gaseous Ru(Me-amd)(SiHCl2)(CO)2, Me-amd: N,N'-dimethylacetamidinate / ωB97X-V / dipole moment 4.91 D
gaseous TaBr2F3 / ωB97X-D3(BJ) / dipole moment 0.72 D
gaseous TiBr2I2 / ωB97X-D3(BJ) / dipole moment 0.43 D
gaseous Re(C7H11)(CO)3 (C7H11 has SMILES C=C(C)[CH-]C(=C)C), from the crystal with space group P21/m, 2 formula units per primitive cell, hypothetical packing copied from the Mn analogue / rev-vdW-DF2 / dipole moment 5.06 D / lowest harmonic frequency 49 cm^-1 / average rhenium–carbon bond length 2.175 Å
gaseous MoO(C2H5)F3 / ωB97X-D3(BJ) / dipole moment 2.37 D
gaseous MoO(SiCl(OSiH3)2)Cl3 / ωB97X-D3(BJ) / dipole moment 0.75 D
gaseous Fe3(CO)9S2, from the crystal with space group P-1, 2 formula units per primitive cell / rev-vdW-DF2 / dipole moment 0.45 D / lowest harmonic frequency 6 cm^-1 / average iron–carbon bond length 1.777 Å / average iron–sulfur bond length 2.240 Å / mean ligand-bridged Fe–Fe distance 2.578 Å
gaseous IrH(GeH3)Cp(CO) / ωB97X-D3(BJ) / dipole moment 4.03 D